{"compound": "V6AuSi", "space_group": "Pm-3", "system": "Au(Si)^{0} defect, cell size N_atoms = 32", "method": "DFT (r2SCAN)", "average nearest-neighbor outward relaxation at the defect site [angstrom]": 0.110, "greatest distance moved by any host atom [angstrom]": 0.124}
{"compound": "W2S3Te", "space_group": "P2/m", "system": "sheet, 2 layers", "method": "r2SCAN+D3(BJ)-ATM+SOC", "E_vac − E_VBM [eV]": 5.8}
{"compound": "Mg2PtPd3(100) surface", "space_group": "Cmmm", "system": "film 6.0 angstroms in thickness", "method": "r2SCAN+SOC", "DOS within ~0.2 eV of EF [states/eV per atom]": 0.642}
{"compound": "Cr2Mn(10-11) surface", "space_group": "P-3m1", "system": "film 9.9 angstroms in thickness", "method": "DFT (r2SCAN)", "work function [eV]": 4.0}